First-principles data

Compound	Case	Functional	Remark	Result
bare Rh(111)	ordered monolayer of the thiol C11H25NS (R-SH → RS* + ½ H2, R = 11-aminoundecyl)	rev-vdW-DF2	this kind of calculation missed its lab check	packing density with the lowest energy per molecule (out of 4.02, 4.6 and 5.36) 4.02 molecules/nm²
amorphous Ga-Zn oxide (Ga:Zn = 1:1)	H atom (neighbours Ga at 1.64 Å (which has 3 O), Ga at 1.80 Å (3 O); nearest O at 2.62 and 2.70 Å) at an O vacancy holding one H (charge 0; as H on metal; the missing O was bonded to 2 Ga and 1 Zn; nearest metals Ga at 1.7 Å, Ga at 1.9 Å, Zn at 2.3 Å, Zn at 3.0 Å and Zn at 3.3 Å)	LAK on r2SCAN geometries	not checked against measurements; a learned potential made the glass; it may ionize in a larger cell; this form is never the stable one in HSE06	isotropic ¹H hyperfine coupling 46.4 MHz; principal ¹H hyperfine value (smallest in size) 34.5 MHz; principal ¹H hyperfine value (middle in size) 35.6 MHz; principal ¹H hyperfine value (largest in size) 69.0 MHz